DFT results

r2SCAN+rVV10 gives CsPdHBr6 (P-1) an energy above hull of 54 meV/atom, a cohesive energy of 2.51 eV/atom and a density of 4.33 g/cm³. DFT (r2SCAN) predicts that Ba2Au6GaSi2 (R-3m, rhombohedral) has a reflectance (450 nm) of 45 %, a reflectance (550 nm) of 53 %, a reflectance (633 nm) of 54 % and a reflectance (650 nm) of 53 %. r2SCAN+U+rVV10 gives FrNiBr3 (P6_3/mmc, hexagonal) a nearest neighbours (Ni–Br) of 2.57 Å and a nearest neighbours (Fr–Br) of 3.78 Å. DFT (r2SCAN) predicts that GdCl3 (P63/m) has an electrons per atom (filled shells, Gd 5d) of 1.6, an electrons per atom (filled shells, Gd 4f) of 7.1, a band centre from the valence band top (filled shells, Gd 4f) of -3.70 eV, an electrons per atom (filled shells, Cl 3p) of 5.4 and a band centre from the valence band top (filled shells, Cl 3p) of -1.63 eV.